{"compound": "NiPt5Cu4", "space_group": "P4/mmm, no. 123", "method": "r2SCAN", "formation energy from the elements [eV per atom]": -0.15}
{"compound": "ZnGa4", "space_group": "Fmmm, no. 69", "method": "r2SCAN", "formation energy from the elements [eV per atom]": 0.15}
{"compound": "Tl3HoSb2Se6", "space_group": "C2/m", "method": "r2SCAN+rVV10", "formation energy from the elements [eV per atom]": -0.79}
{"compound": "C18H10Cl6N4", "space_group": "C2/c, no. 15", "method": "r2SCAN+rVV10", "formation energy from the elements [eV per atom]": -0.04}
{"compound": "Ca6Ag2Sn7", "space_group": "C2/m", "method": "r2SCAN", "formation energy from the elements [eV per atom]": -0.61}
{"compound": "RbKFe2I8", "space_group": "C2/m, no. 12", "method": "r2SCAN+U+rVV10", "formation energy from the elements [eV per atom]": -0.70}
{"compound": "Mn2Rh3Ir3", "space_group": "Pmmm, no. 47", "method": "r2SCAN", "formation energy from the elements [eV per atom]": -0.23}
{"compound": "Pm3AgO6", "space_group": "P-1, no. 2", "method": "r2SCAN", "formation energy from the elements [eV per atom]": -2.84}
{"compound": "K2GaF5", "space_group": "C2/m, no. 12", "method": "r2SCAN", "formation energy from the elements [eV per atom]": -3.07}
{"compound": "Sr3YSe4", "space_group": "Cmmm, no. 65", "method": "r2SCAN+rVV10", "formation energy from the elements [eV per atom]": -2.27}
{"compound": "VPt6Sb", "space_group": "P4/mmm, no. 123", "method": "r2SCAN", "formation energy from the elements [eV per atom]": -0.33}
{"compound": "BaPuPt2As2", "space_group": "P-3m1", "method": "r2SCAN", "formation energy from the elements [eV per atom]": -1.19}
{"compound": "Rb2CrU2S6", "space_group": "C2/m, no. 12", "method": "r2SCAN+rVV10", "formation energy from the elements [eV per atom]": -1.56}
{"compound": "Mg2Cu3In3", "space_group": "P63/mcm", "method": "r2SCAN", "formation energy from the elements [eV per atom]": -0.04}
{"compound": "Y2CuAg", "space_group": "Fm-3m, no. 225", "method": "r2SCAN", "formation energy from the elements [eV per atom]": -0.25}
{"compound": "K3ScF6", "space_group": "P2_1/c, no. 14", "method": "r2SCAN", "formation energy from the elements [eV per atom]": -3.57}